| formula | symmetry | case | functional | remark | result |
|---|---|---|---|---|---|
| alpha-Al2O3 | R-3c | C on Al's site next to a vacancy of Al, charge +2, spin 2, about C1 symmetry, nucleus: Al with 6 O at 1.82 to 2.05 Å, 1.89 Å from the atom with the most spin | DD-PBE0 on HSE06 geometries | the ground state is unsure | ²⁷Al quadrupolar coupling constant -4.78 MHz; Voronoi atomic spin population ρ -0.008 electrons |
| AlN | - | As substituting for N, charge +1, spin 1/2, about C3v symmetry, nucleus: Al with 4 N at 1.90 to 1.91 Å, 3.13 Å from the atom with the most spin | DFT-HSE06 | - | ²⁷Al quadrupolar coupling constant 1.11 MHz; asymmetry of the EFG tensor 0.00; Voronoi atomic spin population ρ 0.004 electrons; site-projected net spin of p character (PAW sphere) -0.002 electrons |